- CaAs2P (P-1): r2SCAN+rVV10 signed distance to the hull of all other phases (positive above) 25 meV per atom, Fermi-level density of states 0.01 per eV per atom
- rhombohedral NaPrTe2 (R-3m): r2SCAN+rVV10 signed distance to the hull of all other phases (positive above) -68 meV per atom
- monoclinic Pb2HfZrO6 (Cm): r2SCAN (remark: with spin-orbit coupling) signed distance to the hull of all other phases (positive above) 48 meV per atom
- orthorhombic V2Cr2C3 (Cmcm): r2SCAN signed distance to the hull of all other phases (positive above) 94 meV per atom, atomisation energy per atom 5.85 eV atom⁻¹, Fermi-level density of states 0.51 per eV per atom
- rhombohedral BiAlO3 (R3c): r2SCAN (remark: with spin-orbit coupling) signed distance to the hull of all other phases (positive above) 61 meV per atom
- hexagonal U2N3: r2SCAN (remark: with spin-orbit coupling) signed distance to the hull of all other phases (positive above) 32 meV per atom
- tetragonal HfTaRe (P4/nmm): r2SCAN (remark: with spin-orbit coupling) signed distance to the hull of all other phases (positive above) 86 meV per atom
- orthorhombic Al2IrO6 (Pnnm): r2SCAN (remark: with spin-orbit coupling) signed distance to the hull of all other phases (positive above) 131 meV per atom
- orthorhombic SiS (Pnma): r2SCAN+rVV10 signed distance to the hull of all other phases (positive above) 448 meV per atom, atomisation energy per atom 4.06 eV atom⁻¹
- cubic Bi4Au3O12 (Im-3): r2SCAN (remark: with spin-orbit coupling) signed distance to the hull of all other phases (positive above) 32 meV per atom
- TiV2 (P6/mmm): r2SCAN signed distance to the hull of all other phases (positive above) 155 meV per atom